Calculations on triclinic Li<sub>7</sub>In [No. 2] with hybrid DFT (HSE06) yield a frequency of the lowest Γ-point optical mode (negative values denote imaginary frequencies) of 85.00 1/cm.
Calculations on hexagonal Zr<sub>6</sub>CuP<sub>2</sub> [No. 189] with PET-MAD-S 1.6 (machine-learned potential) yield a frequency of the lowest Γ-point optical mode (negative values denote imaginary frequencies) of 117.9 1/cm.